Calculated properties

## MgCl2 in P42/mnm, -1% biaxial strain in the (001) plane
PBEsol+D3 results
CBM effective mass: 0.36 m_e

## orthorhombic PbGe3S2Se2 in Imm2
GLLB-SC results
CBM effective mass: 0.34 m_e

## LuYSc2O6 in P4/mmm
PBE results
CBM effective mass: 0.55 m_e

## cubic BaTiO3 in Pm-3m, +1.5% uniaxial strain along [110], other dimensions held
PBEsol results
CBM effective mass: 0.57 m_e
lab value: unstrained BaTiO3 (P4mm): electron mass 6.5 m_e

## trigonal Cu3CsS2 in P-3m1
r²SCAN+D3(BJ) results
CBM effective mass: 0.47 m_e

## tetragonal AlGaCu2Se4 in I-4, uniaxially strained by -1.5% along [001]
rSCAN results
CBM effective mass: 0.11 m_e

## orthorhombic ZnSnCd2O4 in Pmm2
PBE+D3 results
CBM effective mass: 0.70 m_e

## 21R-silicon carbide, (0001) biaxial strain, ε = -0.8%
PBE results
CBM effective mass: 0.51 m_e
lab value: unstrained SiC (α, P63mc): electron mass 0.6 m_e (averaged effective mass)

## orthorhombic Tl2Cs2Br3Cl3 in Fmm2, uniaxially strained by -0.8% along [010]
r2SCAN results
CBM effective mass: 0.27 m_e

## CuAlSiO4 in I212121, at 3 GPa
r2SCAN results
CBM effective mass: 0.46 m_e

## SnPtS2Se2, sheet
PBEsol results
CBM effective mass: 0.46 m_e

## marcasite-type iron diphosphide in Pnnm, (001) biaxial strain, ε = +1.5%
LDA results
remark: doubtful: the gap is so narrow that the bands may be inverted
CBM effective mass: 1.02 m_e